DFT results

| crystal | space group | system | functional | remark | result |
|---|---|---|---|---|---|
| zinc-blende SiGe | F-43m | Sn on Ge's site next to interstitial H, an ordered alloy, charge 0, spin 1/2, about C3v symmetry | HSE06 | this charge is never the stable one; sensitive to the k-mesh | sum of Ge atomic spin populations 0.29 electrons; sum of H atomic spin populations 0.06 electrons; sum of Si atomic spin populations 0.38 electrons; sum of Sn atomic spin populations 0.26 electrons |
| argutite (GeO$_{2}$) | - | point defect Ni$_{\mathrm{Ge}}$, charge -1, spin 1/2, about D2h symmetry | DD-PBE0 on HSE06 geometries | - | sum of Ge atomic spin populations 0.01 electrons; sum of Ni atomic spin populations 0.90 electrons; sum of O atomic spin populations 0.09 electrons |